formula & case & method & remark & result \\
\hline
a-SiO$_{2}$ (4.1 OH/nm²) & reaction O-H* + SiCl4 → O-SiCl3* + HCl, lateral cell area: 1.45 nm² & r2SCAN+rVV10 & this method missed its lab check on barriers; one patch of a glass that a learned potential made; the adsorbed and transition states count from slightly different forms of the surface; the slab has a lower form & activation energy from the adsorbed state 1.10 eV \\
Si(110)-H surface & reaction SiHCl3(g) + H* → SiHCl2* + HCl(g) (exchange with a surface group; the two bonds swap partners) at a surface Si atom, 1.25 nm² slab cell & ωB97M-V//r2SCAN+rVV10 with a CCSD(T) cluster correction & not checked against measurements & activation barrier relative to the adsorbed state 2.81 eV; relative energy of the transition state (zero = separated reactants) 2.49 eV; reverse barrier from the adsorbed products 1.96 eV; ΔE‡_overall, largest rise from any state to a subsequent one, desorption step included 2.81 eV \\